First-principles data

Q: What does DFT (LDA) give for Ta3W3Al2C4 (P-3m1, trigonal) (remark: doubtful: it includes the strain energy of another functional's geometry)?
A: The enthalpy of formation is -0.27 eV atom⁻¹.

Task: estimate the DFT-PBE result for Na5MnO5 (C2/c, monoclinic) (spin-polarized, FM) (remark: doubtful: it includes the strain energy of another functional's geometry).
Answer: enthalpy of formation -1.50 eV atom⁻¹

Task: estimate the PET-OMat-S (machine-learned potential) result for In3NPAs (P3m1, trigonal).
Answer: enthalpy of formation 0.03 eV atom⁻¹

Task: estimate the PET-OMAD-S (machine-learned potential) result for PbGe11 (P3m1).
Answer: enthalpy of formation 0.08 eV atom⁻¹

Task: estimate the DFT-PBE result for Zr2GeSiO8 (Cmmm, orthorhombic).
Answer: enthalpy of formation -2.64 eV atom⁻¹

Q: What does SCAN give for NbSnS4 (C2/m, monoclinic) (remark: doubtful: it includes the strain energy of another functional's geometry)?
A: The enthalpy of formation is -0.74 eV atom⁻¹.

Q: What does vdW-DF-C09 give for Fe3In2 (R-3m, rhombohedral) (remark: doubtful: it includes the strain energy of another functional's geometry)?
A: The enthalpy of formation is 0.17 eV atom⁻¹.

Task: estimate the PET-OMat-S (machine-learned potential) result for ZrCoAuIn (P4mm, tetragonal).
Answer: enthalpy of formation -0.27 eV atom⁻¹

Q: What does DFT-PBEsol give for Cu4SnP10 (R3m)?
A: The enthalpy of formation is -0.15 eV atom⁻¹.

Q: What does DFT (LDA) give for Cd3GaN (Pm-3m, cubic) (remark: doubtful: it includes the strain energy of another functional's geometry)?
A: The enthalpy of formation is 0.47 eV atom⁻¹.

Task: estimate the DFT-PBEsol result for Cu4In3GaO8 (P-3m1, trigonal).
Answer: enthalpy of formation -1.20 eV atom⁻¹

Task: estimate the r2SCAN+SOC result for GeZrN2 (P-6m2, hexagonal).
Answer: enthalpy of formation -0.36 eV atom⁻¹